First-principles data

* gaseous Ge(OH)(OtBu), name: (tert-butoxo)(hydroxo)germanium: binary-encounter-Bethe (BEB) theory on Hartree-Fock orbitals with an ωB97M-V threshold (remark: not checked against measurements) total ionization cross section at an incident electron energy of 10 eV 0.0919 Å², total ionization cross section at an incident electron energy of 12 eV 0.428 Å², total ionization cross section at an incident electron energy of 15 eV 1.53 Å², total ionization cross section at an incident electron energy of 20 eV 4.90 Å², total ionization cross section at an incident electron energy of 30 eV 10.3 Å², total ionization cross section at an incident electron energy of 50 eV 15.0 Å²
* a shorted capacitor of polar (Pca21) Hf0.5Zr0.5O2 (001) between VO2-ended SrVO3(001) electrodes, 8 cation planes thick, ordered alloy, cubic perovskite SrVO3 strained to fit the film, abrupt single-domain model, polarization counted from cubic fluorite: r²SCAN+rVV10 (remark: this method missed its lab check; the electrode is strained by up to 6.8%; an electrode reconstructed; sensitive to spin; includes any change in the interface's bonding) n-type SBH difference between polarization states (away from minus toward the electrode) -0.05 eV, n-type SBH difference between polarization states (away from minus toward the electrode, scaled to large film thickness) -0.05 eV, screening length λ$_{eff}$ -0.004 Å
* SiHBr* → SiH* + Br* on the Si-terminated tetragonal MoSi$_2$(112) surface: rev-vdW-DF2 (remark: this method missed its lab check) E$_{TS}$ − E$_{IS}$, with the adsorbed reactant as initial state 0.14 eV
* single Au adatom on a free-standing pristine 1T-PtS$_2$ monolayer: HSE06+rVV10 on r²SCAN+rVV10 geometries (remark: not checked against measurements) through-sheet diffusion barrier from where the atom lands 2.96 eV